clean W(110) surface, Ti atom (in Br2Ti; bonded to 2 Br, and to 4 W of the surface) of reacted TiBr4 (split into Br2Ti (on W) and 2 × Br (on W)), coverage 0.88 per nm²
functional: r2SCAN+rVV10
remark: other products may be lower
bond distance R(Ti–Br): 2.50 Å
closest Ti–W contact distance to the surface: 2.64 Å
largest Ti(adsorbate)–W(surface) bond distance: 2.98 Å
vertical distance above the highest heavy atom of the adsorbate-free surface: 2.1 Å